First-principles data

| crystal | symmetry | system | theory | remark | result |
|---|---|---|---|---|---|
| intermetallic Fe4Ir7Ni | P-3m1 | zinc incorporated on the iron sublattice (site 2 of 2), 6.25% Zn | DFT-PBEsol | - | lattice constant a 2.662 Å; lattice constant c 25.35 Å; mean distance from the doped site to its 12 nearest neighbours 2.644 Å; change in volume per atom 0.430 % |
| CrIr3 | Pm-3m | V substituting for Cr, 1 in 8 | HSE03 | - | density of states within about 0.4 eV of the Fermi level 0.577 states/eV per atom; spin polarisation near the Fermi level 35.51 %; net spin moment of the cell 11.3 μB; largest spin moment on one atom 2.906 μB |
| Ti6Pb2O (titanium lead oxide) | P-3m1 | tin incorporated on the lead sublattice, 1 in 6 | rMS-RPBEl | - | density of states within about 0.4 eV of the Fermi level 0.975 states/eV per atom |
| MgPd2As (magnesium palladium arsenide) | Pnma | neutral magnesium vacancy defect, 32-atom cell | DFT-PBEsol | - | density of states within about 0.4 eV of the Fermi level 0.368 states/eV per atom |
| W2RuCuAl4 | Pmm2 | Si substituting for Al (next to 6 Al, 2 Cu and 4 W), 1 in 16 | DFT-PBEsol | - | density of states within about 0.4 eV of the Fermi level 0.501 states/eV per atom |
| YScN2 | Pmmm | neutral Y vacancy (site 1 of 2), 24-atom cell | WC | doubtful: the moment doesn't fit the electron count, so bands are partly filled on this k-mesh | net spin moment of the cell 0.613 μB; largest spin moment on one atom 0.173 μB |
| intermetallic CuPdAu7 | P312 | - | revTPSS | - | calculated band gap 0.00 eV |
| Ta2Co3Cu3 | Cm | (010) surface, 9.0 Å film | hybrid DFT (HSE06) | - | work function 4.38 eV |